Simulation summary

HSE gives Ti at the Hf position (Ti_Hf) in orthorhombic HZO (HfZrO4) (Cmmm) (remark: less sure for a partly filled d or f shell; the host's gap may be too narrow; this method missed its lab check) a charge-state transition level (0/−1) referenced to the VBM of 3.56 eV and a charge-state transition level (0/−1) under the CBM of 1.76 eV. HSE gives K at the C position (K_C) in 4H-silicon carbide (P63mc) (Wyckoff 2b site, 4-fold coordinated by Si, mean neighbour distance 1.88 Å) (remark: a lower state may be missing; an unsure finite-size correction; the host's gap may be too narrow) a charge-state transition level (+5/+4) referenced to the VBM of 0.54 eV and a charge-state transition level (+5/+4) under the CBM of 2.59 eV. DD-RSH-CAM predicts that Pt on Ga's site in zinc-blende GaAs (F-43m) (remark: spin-orbit coupling matters here, and is left out; less sure for a partly filled d or f shell) has a charge-state transition level (+1/0) referenced to the VBM of 0.34 eV, a charge-state transition level (+1/0) under the CBM of 1.23 eV, a charge-state transition level (0/−1) referenced to the VBM of 0.74 eV, a charge-state transition level (0/−1) under the CBM of 0.83 eV, a charge-state transition level (−1/−2) referenced to the VBM of 1.21 eV and a charge-state transition level (−1/−2) under the CBM of 0.36 eV. r2SCAN+rVV10 gives an adatom of Al on free-standing monolayer 1T-HfS2 (remark: such values missed their lab check) a charge-state transition level (+2/+1) referenced to the VBM of 0.61 eV, a charge-state transition level (+2/+1) under the CBM of 1.01 eV and a position of the +2/+1 defect transition level relative to E_vac of -6.10 eV. HSE predicts that P on W's site in 2H-WSe2 (P63/mmc) (remark: this method missed its lab check) has a charge-state transition level (0/−1) referenced to the VBM of 0.51 eV and a charge-state transition level (0/−1) under the CBM of 1.01 eV. DD-r2SCAN gives Ta at the Hf position (Ta_Hf) in ferroelectric orthorhombic hafnia (total magnetic moment 1 μB for q = -4 and 0 μB for q = -5) (remark: an unsure charge correction; the host itself traps this carrier about as well) a charge-state transition level (−4/−5) referenced to the VBM of 6.24 eV and a charge-state transition level (−4/−5) under the CBM of 0.64 eV. DD-r2SCAN predicts that P on Si's site next to interstitial H in β-Si3N4 (P63/m) (net spin 1 μB at charge +1 and 0 μB at charge 0) (remark: it has rearranged away from the named sites; one charge is never the lowest (negative U)) has a charge-state transition level (+1/0) referenced to the VBM of 1.89 eV and a charge-state transition level (+1/0) under the CBM of 5.06 eV. HSE predicts that Ir at the Al position (Ir_Al) in aluminum nitride (AlN) (most stable geometry for each charge state) (remark: not checked against measurements) has a charge-state transition level (+2/+1) referenced to the VBM of 1.57 eV, a d(E_T − E_V)/dp, +2/+1 level of -1 meV/GPa and a pressure dependence of the (+2/+1) level depth below E_C, d(E_C − E_T)/dP of 45 meV/GPa. r2SCAN+rVV10 with HSE06 band edges gives Ti at the Ge position (Ti_Ge) in cristobalite-like germanium diselenide (I-42d) (remark: less sure for a partly filled d or f shell; a charge may not be stable; this method missed its lab check) a charge-state transition level (0/−1) referenced to the VBM of 1.67 eV, a charge-state transition level (0/−1) under the CBM of 0.71 eV, a charge-state transition level (−1/−2) referenced to the VBM of 1.87 eV and a charge-state transition level (−1/−2) under the CBM of 0.50 eV. r2SCAN with HSE06 band edges + a hydrogenic model with r2SCAN's band mass gives Br at the O position (Br_O) in beta-gallium(III) oxide (Wyckoff position 4i, 3-fold coordinated by Ga, average bond length 1.91 Å) (remark: the host's gap may be too narrow; this method missed its lab check) a charge-state transition level (+1/0) referenced to the VBM of 4.17 eV and a charge-state transition level (+1/0) under the CBM of 0.03 eV. r2SCAN+rVV10 with HSE06 band edges + a hydrogenic model with r2SCAN's band mass predicts that Sn at the In position (Sn_In) in cubic In3AlAs4 (P-43m) (chemically ordered alloy) (remark: spin-orbit coupling matters here, and is left out; this method missed its lab check) has a charge-state transition level (+1/0) referenced to the VBM of 1.03 eV and a charge-state transition level (+1/0) under the CBM of 0.00 eV. HSE gives Ru at the In position (Ru_In) in indium phosphide (InP) (remark: less sure for a partly filled d or f shell; a charge may not be stable) a charge-state transition level (0/−1) referenced to the VBM of 1.41 eV and a charge-state transition level (0/−1) under the CBM of 0.00 eV.